| crystal | symmetry | functional | result |
|---|---|---|---|
| YCaS2 | P4/mmm | DFT-r2SCAN | plasma energy 4.92 eV; √⟨v_F²⟩ 8.57 ×10⁵ m/s; product of electrical resistivity ρ and carrier mean free path λ 17.7 ×10⁻¹⁶ Ω m²; minimum plasma frequency 4.74 eV; plasma frequency along the direction where it is highest 5.01 eV; electrical resistivity times electron mean free path (ρ·λ) for transport along the best axis 17.2 ×10⁻¹⁶ Ω m² |
| Mo2NbSe4S2 | R3m | r2SCAN+rVV10 | plasma energy 1.23 eV; √⟨v_F²⟩ 1.95 ×10⁵ m/s; product of electrical resistivity ρ and carrier mean free path λ 77.2 ×10⁻¹⁶ Ω m²; minimum plasma frequency 0.34 eV; plasma frequency along the direction where it is highest 1.49 eV; electrical resistivity times electron mean free path (ρ·λ) for transport along the best axis 52.8 ×10⁻¹⁶ Ω m² |
| GaMoRh2 | P4/mmm | DFT-r2SCAN | plasma energy 5.39 eV; √⟨v_F²⟩ 6.31 ×10⁵ m/s; product of electrical resistivity ρ and carrier mean free path λ 12.5 ×10⁻¹⁶ Ω m²; minimum plasma frequency 5.38 eV; plasma frequency along the direction where it is highest 5.42 eV; electrical resistivity times electron mean free path (ρ·λ) for transport along the best axis 12.2 ×10⁻¹⁶ Ω m² |
| C15 Os2La | Fd-3m | DFT-r2SCAN | plasma energy 4.15 eV; √⟨v_F²⟩ 3.48 ×10⁵ m/s; product of electrical resistivity ρ and carrier mean free path λ 11.1 ×10⁻¹⁶ Ω m² |
| ZnMgSc4 | P4/mmm | DFT-r2SCAN | plasma energy 2.42 eV; √⟨v_F²⟩ 2.78 ×10⁵ m/s; product of electrical resistivity ρ and carrier mean free path λ 26.0 ×10⁻¹⁶ Ω m²; minimum plasma frequency 1.10 eV; plasma frequency along the direction where it is highest 2.86 eV; electrical resistivity times electron mean free path (ρ·λ) for transport along the best axis 18.9 ×10⁻¹⁶ Ω m² |
| Ho5Tl3 | P63/mcm | DFT-r2SCAN | plasma energy 1.79 eV; √⟨v_F²⟩ 1.87 ×10⁵ m/s; product of electrical resistivity ρ and carrier mean free path λ 33.0 ×10⁻¹⁶ Ω m²; minimum plasma frequency 1.68 eV; plasma frequency along the direction where it is highest 1.98 eV; electrical resistivity times electron mean free path (ρ·λ) for transport along the best axis 27.3 ×10⁻¹⁶ Ω m² |
| V4Mo2In3C3 | C2/c | DFT-r2SCAN | plasma energy 2.92 eV; √⟨v_F²⟩ 2.70 ×10⁵ m/s; product of electrical resistivity ρ and carrier mean free path λ 16.8 ×10⁻¹⁶ Ω m²; minimum plasma frequency 2.25 eV; plasma frequency along the direction where it is highest 3.27 eV; electrical resistivity times electron mean free path (ρ·λ) for transport along the best axis 13.9 ×10⁻¹⁶ Ω m² |
| Sn3Rh2Y2 | C2/m | DFT-r2SCAN | plasma energy 3.67 eV; √⟨v_F²⟩ 4.38 ×10⁵ m/s; product of electrical resistivity ρ and carrier mean free path λ 17.7 ×10⁻¹⁶ Ω m²; minimum plasma frequency 3.05 eV; plasma frequency along the direction where it is highest 4.17 eV; electrical resistivity times electron mean free path (ρ·λ) for transport along the best axis 14.0 ×10⁻¹⁶ Ω m² |
| CuPaGe | P-6m2 | DFT-r2SCAN | plasma energy 0.83 eV; √⟨v_F²⟩ 1.40 ×10⁵ m/s; product of electrical resistivity ρ and carrier mean free path λ 106 ×10⁻¹⁶ Ω m²; minimum plasma frequency 0.78 eV; plasma frequency along the direction where it is highest 0.85 eV; electrical resistivity times electron mean free path (ρ·λ) for transport along the best axis 105 ×10⁻¹⁶ Ω m² |
| Ga8Rh3Tb3 | Immm | DFT-r2SCAN | plasma energy 3.10 eV; √⟨v_F²⟩ 3.50 ×10⁵ m/s; product of electrical resistivity ρ and carrier mean free path λ 20.3 ×10⁻¹⁶ Ω m²; minimum plasma frequency 2.26 eV; plasma frequency along the direction where it is highest 3.58 eV; electrical resistivity times electron mean free path (ρ·λ) for transport along the best axis 16.1 ×10⁻¹⁶ Ω m² |
| W5V4Ta2 | P-1 | DFT-r2SCAN | plasma energy 5.37 eV; √⟨v_F²⟩ 4.34 ×10⁵ m/s; product of electrical resistivity ρ and carrier mean free path λ 8.44 ×10⁻¹⁶ Ω m²; minimum plasma frequency 5.06 eV; plasma frequency along the direction where it is highest 5.61 eV; electrical resistivity times electron mean free path (ρ·λ) for transport along the best axis 7.48 ×10⁻¹⁶ Ω m² |
| Ba3Au5 | Cmcm | DFT-r2SCAN | plasma energy 2.46 eV; √⟨v_F²⟩ 4.33 ×10⁵ m/s; product of electrical resistivity ρ and carrier mean free path λ 37.9 ×10⁻¹⁶ Ω m²; minimum plasma frequency 2.25 eV; plasma frequency along the direction where it is highest 2.80 eV; electrical resistivity times electron mean free path (ρ·λ) for transport along the best axis 31.6 ×10⁻¹⁶ Ω m² |